bare W(110), one impact of a neutral 25 eV H atom, incident along the normal, on a line that passes 0.87 Å from W at the top and 0.84 Å from W 2.1 Å below the top, slab at 0 K, depths below the host's highest atom, negative above it
functional: r2SCAN molecular dynamics
remark: one trajectory, not a mean; leaves out the loss to the electrons, which may be larger
distance from the projectile to the nearest atom at 55.2 fs: 2.76 Å

reaction cyclo[CCHCHCHCHCH]* → cyclo[CCCHCHCHCH]* + H* on Ru/Si-terminated CsCl-type RuSi(110) precovered with 12.3 Si per nm², supercell area of 0.97 nm²
functional: harmonic transition-state theory on rev-vdW-DF2
remark: this method missed its lab check on clean surfaces' barriers; the surface itself rearranges; the barrier may be too high, as the path starts above the reactants' lowest state
log10 of the forward rate constant in s⁻¹ at 200 °C: 3.9
log10 of the forward rate constant in s⁻¹ at 300 °C: 5.4
log10 of the forward rate constant in s⁻¹ at 400 °C: 6.5

a-InZnO (In:Zn = 2:1), In atom (bonded to 5 O at 2.04 to 2.22 Å), quenched structure 7, no defects
functional: HSE06 on r2SCAN geometries
remark: such values missed their lab check, which had only other elements; a learned potential made the glass
¹¹⁵In nuclear quadrupole coupling constant (C_Q): 187 MHz

a-GaZnO (Ga:Zn = 1:1), O atom (bonded to 2 Ga and 1 Zn; 3.18 Å from the defect) at an O vacancy (charge 0; the missing O was bonded to 2 Ga and 1 Zn; nearest metals Ga at 1.7 Å, Zn at 1.9 Å, Ga at 2.9 Å, Ga at 3.0 Å and Ga at 3.6 Å)
functional: r²SCAN
remark: such values missed their lab check; a learned potential made the glass; includes a lasting rearrangement of the glass
nuclear quadrupole coupling constant C_Q of ¹⁷O: 4.50 MHz
quadrupolar asymmetry: 0.53

amorphous TiSi2O6, one Ne atom, at one cell's bottleneck, in a ring of 2 Ti, 4 Si and 6 O atoms, centred 1.91 Å from the nearest atom of the undisturbed glass, closest contact Ne to O 2.45 Å
functional: r2SCAN+rVV10
remark: not checked against measurements; a learned potential made the glass
Ea for permeation (highest transition state on the easiest route through the glass vs. the free gas): 0.34 eV
zero-point energy (ZPE) correction to the energy barrier for permeation: 0.03 eV

alpha-quartz O2Si (space group P3_221), defect pair of substitutional magnesium on the silicon site and substitutional fluorine on the oxygen site, total magnetic moment 1 μB for q = +2 and 0 μB for q = +1
functional: HSE
remark: it has rearranged away from the named sites
(+1/+2) defect level above the top of the valence band: 0.51 eV
(+1/+2) defect level below the bottom of the conduction band: 7.31 eV

zinc-blende GaP (space group F-43m), interstitial H, net spin 0 μB at charge +1 and 1 μB at charge 0, in a metastable form at charge 0
functional: HSE
remark: one charge is never the lowest (negative U)
(0/+1) defect level above the top of the valence band: 1.76 eV
(0/+1) defect level below the bottom of the conduction band: 0.50 eV

hydroxylated monoclinic HfO2(-111), with 2.3 terminal OH and 2.3 bridging OH per nm², reaction O-SiH(NMe2)2* + H2O → O-SiH(NMe2)(OH)* + HNMe2 (co-reactant's ligand exchange; following O-H* + SiH(NMe2)3 → O-SiH(NMe2)2* + HNMe2; the grafted Si is bonded to one O of the surface), 1.31 nm² cell
functional: transition-state theory on HSE06-D3(BJ)//r2SCAN+rVV10
remark: r2SCAN+rVV10 missed its lab check on barriers; a higher saddle may lie on the way; the barrier may be largely the molecule's release from another site
log10(r/s⁻¹) per free site from the gas at 1 Torr and 300 °C: 3.4
log10(r/s⁻¹) per free site from the gas at 1 Torr and 400 °C: 3.0
log_10 k(100 °C) for barrier crossing by the adsorbed reactant (k in s⁻¹): -0.6
log_10 k(200 °C) for barrier crossing by the adsorbed reactant (k in s⁻¹): 2.1
log_10 k(300 °C) for barrier crossing by the adsorbed reactant (k in s⁻¹): 3.8
log_10 k(400 °C) for barrier crossing by the adsorbed reactant (k in s⁻¹): 5.0

reaction Ru(cod)(CO)3* → Ru(CO)3* + cod* on Ru(0001) precovered with 1.3 cod per nm², 1.59 nm² cell, cod: 1,5-cyclooctadiene
functional: harmonic transition-state theory on optB88-vdW//rev-vdW-DF2
remark: the same calculation in rev-vdW-DF2 missed its lab check on clean surfaces' barriers; only an estimate, as no saddle converged; may be too fast, as any rise to the separated fragments isn't counted
log₁₀ of the reaction probability per gas-surface collision at 300 °C, without blocking by the layer: 0.0

gaseous TeH(NiPr2), name: (diisopropylamido)hydridotellurium
functional: r2SCAN-D4//ωB97X-D3(BJ)
remark: not checked against measurements; the ion is at best metastable
adiabatic ionization energy: 6.85 eV

the reaction Rh(acac)(cod)* + O* → Rh(acac)* + cyclo[CH(O)CH2CH2CHCHCH2CH2CH]* on Rh(211), acac: acetylacetonate, cod: 1,5-cyclooctadiene
functional: harmonic transition-state theory on optB88-vdW//rev-vdW-DF2
remark: the same calculation in rev-vdW-DF2 missed its lab check on barriers; the barrier may be far too high, as the path may not begin at the reactant's lowest pose; only an estimate, as no saddle converged
lg(kf/s⁻¹) at 200 °C, site-normalised, unit coverages: -6.9
lg(kf/s⁻¹) at 300 °C, site-normalised, unit coverages: -3.4
lg(kf/s⁻¹) at 400 °C, site-normalised, unit coverages: -0.9
log10 of the reverse rate constant in s⁻¹ at 300 °C, per site at unit coverages: -1.2

AlSb (space group F-43m), primary Al recoil, 144-atom simulation box at 0 K, one trajectory at recoil energy 24.8 eV, 4 bonded Sb neighbours, knock-on direction tilted approx. 3° from [110] and 38° from the direction towards one of them, Al atom 4.4 Å forward along the recoil axis and 0.2 Å off it
functional: r2SCAN molecular dynamics
residual Al vacancy count: 1
residual Sb vacancy count: 0.00
number of surviving interstitials, off-site atoms and antisites: 1
number of replacement atoms (excluding antisites): 1
final PKA displacement: 9.2 Å

bare θ-TaN(0001), ending in Ta, surface Ta atom (bonded to H and 3 N, and to C of the adsorbate; level with the adsorbate-free surface's top heavy atom; one of 2 alike) beside reacted EtSH (split into C2H5 (on Ta), S (on Ta) and H (on Ta)), adsorbate coverage of 1.12 per nm²
functional: r2SCAN ΔSCF on r2SCAN+rVV10 geometries
remark: its lab check passed, but had no case like this; the surface is metastable, as it has a lower form; its calibration, in a metal, may not carry over; other products may be lower
Ta 4f7/2 core-level binding energy relative to EF (calibrated against one experimental peak): 22.60 eV

bare aluminum (111) substrate, band of the antisymmetric C-H stretch of CH3 bonded to Si (the higher in wavenumber of 2 such; 2 modes per cell) at the reacting site after the step SiMe3(NMe2) → SiMe3* + NMe2*, 1.1 nm² surface cell
functional: GGA-PBEsol
remark: the product may have lower forms
mean bond distance of the stretching bonds: 1.103 Å

GaInO4Zn (space group P2/m), defect pair of substitutional tin on the indium site and substitutional nitrogen on the oxygen site, in the cation-ordered cell, at the In site with 6 O nearest neighbours (average bond 2.19 Å) and the O site with 3 In and 1 Zn nearest neighbours (average bond 2.12 Å), spin moment 2 μB for charge +2 and 1 μB for charge +1, with the charge-+1 state metastable
functional: DD-r2SCAN
remark: one charge is never the lowest (negative U); the pair isn't bound at some charges; such values missed their lab check
free-to-bound emission linewidth at 0 K (electron capture in charge state +2): 0.48 eV

anatase (O2Ti), defect pair of interstitial hydrogen and substitutional yttrium on the titanium site, charge +1, spin 1/2, about Cs symmetry, nucleus: Y with 6 O at 2.14 to 2.34 Å, part of the defect, 2.34 Å from the atom with the most spin
functional: PBEsol on HSE06 geometries
remark: a lower, rearranged state exists; the isotropic part lacks core polarization
isotropic hyperfine constant a of yttrium-89: 4.04 MHz
A_dip(⁸⁹Y) (A∥ = A_iso + 2A_dip): -0.35 MHz

one Kr atom on free-standing monolayer h-BN with a six-atom hole (one ring) whose 6 rim atoms each carry one H, at the transition state for passing through
functional: r2SCAN+rVV10
mean in-plane outward displacement of the nearest H atoms from the guest (pore widening): 0.23 Å

amorphous phase of In-Ga-Zn-O with 3:2:1 cation stoichiometry, H atom (neighbours In at 1.84 Å (which has 4 O), In at 1.95 Å (5 O); nearest O at 2.53 and 2.68 Å) at an O vacancy holding one H (charge -1; as H on metal; the missing O was bonded to 4 In; nearest metals In at 1.9 Å, In at 2.1 Å, In at 2.4 Å, In at 2.9 Å and Ga at 3.5 Å)
functional: LAK on r2SCAN geometries
remark: such values missed their lab check, which had only other elements; a learned potential made the glass; it may ionize in a larger cell; metals trap two of the electrons, and in HSE06 such forms are almost never as stable as charge +1
²H quadrupolar coupling constant (C_Q): 0.059 MHz
quadrupolar asymmetry: 0.20

cubic AlAs, substitutional oxygen on the arsenic site, charge +1, C3v symmetry, local vibrational mode: the 4th highest of 5, in a phonon gap
functional: r²SCAN
remark: its lab check passed, but had no case like this; the structure may be metastable in r2SCAN
change in harmonic vibrational frequency upon ¹⁸O labeling of the ¹⁶O atom of the defect: -8.7 cm^-1

a free-standing (111) film of 3 cation layers cut from polar orthorhombic (Pca21) Hf0.5Zr0.5O2, polar axis c, Hf and Zr in alternate planes, with 4 × (O replaced by 2 F) on each face per 45 Å² cell
functional: r2SCAN+rVV10
remark: not checked against measurements; includes the effect of the field from its faces' net charge; it may have no barrier to the lower form; only metastable
slab excess energy over the bulk crystal and isolated HF and H2O at 0 K, divided by the combined area of both faces: -0.915 J/m²
E − E_ref (ref.: bulk monoclinic P21/c with isolated HF and H2O at 0 K): -393.6 meV per cation
relative energy (vs. this slab's lowest-energy structure found): 81 meV per cation

single Cl atom inserted into amorphous Al60Ti40, in one cell, at the highest saddle of the easiest endless path, with nearby atoms Ti 2.29, Ti 2.30, Ti 2.32, Al 2.39, Al 2.40 Å away, without zero-point energy
functional: RPBE on rescaled r2SCAN geometries
remark: not checked against measurements; the chain of hops may not join up in DFT; for H in metallic glasses such barriers are mostly above the measured ones; a learned potential made the glass
Ea,perm (per atom, vs. Cl2 gas): 1.73 eV

reaction Co(cyclo[CCHCHCHCH])* → Co* + cyclo[CCHCHCHCH]* on Co/Si-terminated CoSi2(110)
functional: optB88-vdW//rev-vdW-DF2
remark: this method puts whole depositions too far uphill
reaction energy for separately adsorbed reactants and products: -0.19 eV

amorphous In-Ga-Zn oxide (In:Ga:Zn = 2:1:2), In atom (bonded to 6 O at 2.14 to 2.20 Å), defect-free, quenched sample 5
functional: r²SCAN
remark: such values missed their lab check, which had only other elements; a learned potential made the glass
¹¹⁵In nuclear quadrupole coupling constant (C_Q): 29 MHz
quadrupolar asymmetry: 0.66

amorphous phase of In-Ga-Zn-O with 1:1:4 cation stoichiometry, In atom (bonded to 5 O and 1 H; to 5 O without the defect; 1.88 Å from the defect) at an O vacancy holding one H (charge -1; as H on metal; the missing O was bonded to 1 In and 2 Zn; nearest metals Zn at 1.6 Å, Zn at 1.8 Å, In at 1.8 Å, In at 2.8 Å and Zn at 2.8 Å)
functional: HSE06 on r2SCAN geometries
remark: such values missed their lab check, which had only other elements; a learned potential made the glass; metals trap two of the electrons, and in HSE06 such forms are almost never as stable as charge +1
¹¹⁵In nuclear quadrupole coupling constant (C_Q): 258 MHz